Calculated properties

Task: estimate the DD-RSH-CAM with spin-orbit coupling result for AgZnGaS3 (space group Cm).
Answer: calculated band gap 2.49 eV